- Mn2CoAl2B2 (Cmmm), (100) surface, 4.3 Å film: GGA-PBEsol vacuum work function 4.5 eV
- GaAl2BN4 (No. 82), (100) face, 6.3 Å thick film: GGA-PBEsol (remark: doubtful: a missing or small moment may come from starting with too little spin, or none) vacuum work function 5.9 eV
- Ca3PtAl3Sn2 (No. 189), (10-10) face, 6.3 Å thick film: r2SCAN+SOC vacuum work function 3.6 eV
- RhCu4Al5, (110) film, about 9 Å thick ({310} on the underlying cubic axes), with Ni for the outermost Cu: HSE vacuum work function 4.3 eV